Computed values

transition-state theory on optB88-vdW//r2SCAN+rVV10 predicts that the reaction Mo(CO)6 → Mo(CO)5* + CO at a full inhibitor layer of methanesulfonic acid (bound by MeSO3H + OH* → CH3SO3* + H2O; 3.6 per nm²) on amorphous Al₂O₃ surface with an OH density of 7.2 nm⁻² (1.11 nm² supercell, gas pressure 10 Pa) (remark: not checked against measurements; an unconfirmed saddle; one patch of a glass that a learned potential made; the slab has a lower form; with estimated vibrations) has a lg(k/s⁻¹) for the reaction starting from the adsorbed state, 250 °C of -13.0. transition-state theory on HSE06-D3(BJ)//r2SCAN+rVV10 gives the reaction [C2H3O2]* + MoO2Cl2 → Cl* + [C2H3O2]MoO2Cl at a full inhibitor layer of acetic acid (bound by AcOH + OH* → C2H3O2* + H2O; 0.7 per nm²) on SiOCH, modeled as methylated amorphous SiO₂ with 2.8 Si-CH₃ and 1.4 OH per nm² (1.45 nm² supercell, gas pressure 10 Pa) (remark: not checked against measurements; an unconfirmed saddle; one patch of a glass that a learned potential made; the slab may have a lower form; with estimated vibrations) a lg(k/s⁻¹) for the reaction starting from the adsorbed state, 400 °C of 2.4. transition-state theory on rev-vdW-DF2//r2SCAN+rVV10 predicts that the reaction Ru(dmbd)(CO)3 → Ru(dmbd)(CO)2* + CO* (Ru(dmbd)(CO)3 = tricarbonyl(2,3-dimethylbutadiene)ruthenium) at a full inhibitor layer of ethanol (bound by EtOH → C2H5O* + ½ H2; 5.7 per nm²), less one molecule per cell, on bare Ru(0001) (1.57 nm² cell, gas at 10 Pa) (remark: not checked against measurements; from a constrained structure, not a true saddle; the inhibitors move aside, over an unknown barrier; the rate leaves out the wait in a deeper state, so may be far too fast; the top may be a constrained point on the way into the layer; with estimated vibrations) has a lg(k/s⁻¹) for the reaction starting from the adsorbed state, 250 °C of -4.7. transition-state theory on rev-vdW-DF2//r2SCAN+rVV10 gives the reaction [C8H20NSi]* + Hf(NMe2)4 → NMe2* + [C8H20NSi]Hf(NMe2)3* (Hf(NMe2)4 = tetrakis(dimethylamido)hafnium) at a full inhibitor layer of butyl(dimethylamino)dimethylsilane (bound by SiMe2(nBu)(NMe2) → SiC8H20N* + ½ H2; 2.0 per nm²), less one molecule per cell, on clean tungsten (110) surface (1.48 nm² supercell, gas pressure 10 Pa) (remark: not checked against measurements; an unconfirmed saddle; with estimated vibrations) a lg(k/s⁻¹) for the reaction starting from the adsorbed state, 250 °C of -11.1. transition-state theory on rev-vdW-DF2//r2SCAN+rVV10 gives the reaction N-H* + Ru(dmpd)2 → N-Ru(dmpd)* + Hdmpd (Ru(dmpd)2 = bis(2,4-dimethylpentadienyl)ruthenium) at a full inhibitor layer of acetylacetone (enol) (bound by Hacac + NH2* → C5H7O2* + NH3; 3.4 per nm²) on a-Si₃N₄ with an areal density of 4.3 per nm² for NH₂ and 4.3 per nm² for NH (1.16 nm² supercell, gas pressure 10 Pa) (remark: not checked against measurements; from a constrained structure, not a true saddle; its edge-sharing tetrahedra may be unusually reactive; one patch of a glass that a learned potential made; the slab has a lower form; with estimated vibrations) a lg(k/s⁻¹) for the reaction starting from the adsorbed state, 250 °C of -79.3. transition-state theory on optB88-vdW//r2SCAN+rVV10 predicts that the reaction [C4H9S]* + HfCl4 → Cl* + [C4H9S]HfCl3 at a full inhibitor layer of butanethiol (bound by BuSH → C4H9S* + ½ H2; 5.6 per nm²) on clean (100) surface of TiN (1.78 nm² supercell, gas pressure 10 Pa) (remark: not checked against measurements; from a constrained structure, not a true saddle; the reference layer relaxed to a lower form; the top may be a constrained point on the way into the layer; with estimated vibrations) has a lg(k/s⁻¹) for the reaction starting from the adsorbed state, 250 °C of -14.7. transition-state theory on optB88-vdW//r2SCAN+rVV10 gives the reaction [C6H5S]* + HfCp(NMe2)3 → NMe2* + [C6H5S]Hf(C5H5)(NMe2)2 (HfCp(NMe2)3 = (cyclopentadienyl)tris(dimethylamido)hafnium) at a full inhibitor layer of benzenethiol (bound by PhSH + OH* → C6H5S* + H2O; 4.2 per nm²), less one molecule per cell, on amorphous HfO2 with 6.7 OH per nm² (1.19 nm² cell, gas at 10 Pa) (remark: not checked against measurements; from a constrained structure, not a true saddle; one patch of a glass that a learned potential made; with estimated vibrations) a lg(k/s⁻¹) for the reaction starting from the adsorbed state, 250 °C of -7.6. transition-state theory on HSE06-D3(BJ)//r2SCAN+rVV10 gives the reaction [C5H7O2]* + Ru(tmm)(CO)3 → [C5H7O2]Ru(tmm)(CO)2* + CO (Ru(tmm)(CO)3 = tricarbonyl(trimethylenemethane)ruthenium) at a full inhibitor layer of acetylacetone (enol) (bound by Hacac + OH* → C5H7O2* + H2O; 3.0 per nm²), less one molecule per cell, on hydroxylated (1̄11) surface of monoclinic ZrO₂, with 4.5 bridging OH groups per nm² (1.33 nm² supercell, gas pressure 10 Pa) (remark: not checked against measurements; from a constrained structure, not a true saddle; the reference layer relaxed to a lower form; with estimated vibrations) a lg(k/s⁻¹) for the reaction starting from the adsorbed state, 250 °C of -8.9.